## TiW intermetallic (Cmmm)
HSE06 results
volume: 16.0 A^3/atom